3-hexyne adsorbed on Ru(0001), with a full layer of H in fcc hollows, coverage 0.99 per nm², intact
functional: rev-vdW-DF2
remark: at best metastable, as a reacted form is lower in r2SCAN+rVV10; a bond of the surface opens
shortest C(adsorbate)-Ru(surface) bond length: 2.08 Å